Calculated properties

Crystal; Space group; Method; Remark; Mean atomic volume [Å3/atom]
orthorhombic yttrium orthochromite; -; DFT (PBE); not the ground state; 11
titanium tantalum silicide TiTaSi4; Amm2, orthorhombic; DFT (PBEsol); -; 14